First-principles data

compound & space group & case & functional & remark & result & expt. \\
\hline
AlGa2Se3 & P-1 & - & rVV10 & doubtful: it relaxed to a cell whose proportions differ from the given one's by over 8% & bulk modulus 31 GPa & - \\
CsTlTeSe2 & C2/m & (001) surface, 9.0 Å film & HSE & doubtful: it includes the strain energy of another functional's geometry & surface energy 0.05 J/m2 & - \\
CdS & Cm & As incorporated on the S sublattice (As_S) (site 4 of 6), substituted fraction x = 1/24 & HSE & - & calculated widest gap near the Fermi level 0.905 eV; calculated gap between filled and empty levels 0.000 eV; net spin moment of the cell 1 μB; largest spin moment on one atom 0.310 μB & undoped CdS (P63mc): band gap = 2.4 eV (295 K) \\
YNbO4 & P2/c & (010) surface, 16.2 Å film & BLYP & - & ionization energy 6.71 eV & - \\
Ta4CN3 & P-6m2 & (11-20) surface, 4.4 Å film & vdW-DF2 & - & work function 4.61 eV & - \\
PtAg(110) surface & P4/nmm & 3.9 Å slab & mBEEF & doubtful: it includes the strain energy of another functional's geometry & surface energy 1.43 J/m2 & - \\
Ti8Al3 & C2/m & Ga incorporated on the Al sublattice (Ga_Al) (next to 12 Ti), substituted fraction x = 1/9 & BEEF-vdW & doubtful: it includes the strain energy of another functional's geometry & substitution energy -0.16 eV & - \\
InGa3Se3S & R3m & neutral Ga-on-Se antisite (Ga_Se) (site 1 of 3), 32-atom host supercell, chemical potentials taken from the elemental phases & mBEEF & doubtful: it includes the strain energy of another functional's geometry & formation energy 3.07 eV & - \\
V2W2CN3 & Fmm2 & O incorporated on the N sublattice (O_N) (next to 4 V and 2 W), substituted fraction x = 1/9 & optPBE-vdW & doubtful: it includes the strain energy of another functional's geometry & substitution energy -0.75 eV & - \\
Ti2Ru6B & Fm-3m & - & HSE & - & density of states within about 0.4 eV of the Fermi level 0.749 states/eV per atom & - \\
In2TeSe & P-6m2 & As incorporated on the Te sublattice (As_Te), 12.5% As doping & BEEF-vdW & doubtful & net spin moment of the cell 0.331 μB; largest spin moment on one atom 0.030 μB & - \\
NbTe3 & Cmcm & ultrathin sheet, 2 monolayers & rev-vdW-DF2 & - & work function 5.07 eV & - \\
MnFe2Si & Fm-3m & Co substituting for Mn, 1 in 8 & r²SCAN & - & density of states within about 0.4 eV of the Fermi level 0.725 states/eV per atom; spin polarisation near the Fermi level 71.18 %; net spin moment of the cell 26.01 μB; largest spin moment on one atom 2.780 μB & - \\
Sr2La4Sn3O2(101) surface & I4/mmm & 14.5 Å slab & r2SCAN+rVV10 & - & surface energy 0.89 J/m2 & - \\
Ag4Au5Cu & P2/m & - & GGA-PBEsol & doubtful: the cell and its end members may not have kept one structure & energy of mixing from Ag9Cu and Au9Cu in the P2/m structure -60.78 meV/atom & - \\
BaSrTiRuO6 & F-43m & - & r²SCAN & - & bulk modulus 188 GPa & - \\
Mg2ZnO3(100) surface & Cmc21 & 9.8 Å slab & DFT-LDA & - & surface energy 1.70 J/m2 & - \\
Sr4ZnIn(110) surface & P4/mmm & 8.4 Å slab & GGA-PBEsol & - & calculated band gap 0.00 eV & - \\
ZrTaSi(100) surface & P4/nmm & 7.6 Å slab & HSE & - & density of states within about 0.2 eV of the Fermi level 0.660 states/eV per atom & - \\
Mg2Ge2PAs3 & C2 & In incorporated on the Ge sublattice (In_Ge), substituted fraction x = 1/8 & r²SCAN & - & lattice constant a 12.58 Å; lattice constant b 5.937 Å; lattice constant c 5.891 Å; mean distance from the doped site to its 4 nearest neighbours 2.593 Å; change in volume per atom 1.583 % & - \\
Ti5AlSb2 & C2/c & - & vdW-DF-cx & - & density of states within about 0.4 eV of the Fermi level 0.950 states/eV per atom & - \\
Nb2Pd2Pt & Cmcm & - & GGA-PBEsol & - & volume 15.6 Å³/atom & - \\
LaRhGa5 & P4/mmm & Zn substituting for Ga (12-fold site), 1 in 20 & HSE & - & substitution energy 0.32 eV & - \\
CdZn4O5 & I-4m2 & Cu incorporated on the Cd sublattice (Cu_Cd), substituted fraction x = 1/5 & GGA-PBEsol & - & substitution energy 1.55 eV & - \\